Computed values

Compound; System; Functional; Remark; Segregation energy from a substitutional site in bulk Cu (negative if bound) (most stable site) [eV]
palladium at the Σ27 (115)[1-10] symmetric tilt boundary in face-centered cubic copper; one solute atom per 1.00 nm²; RPBE; the same calculation in r2SCAN missed its lab check; -0.23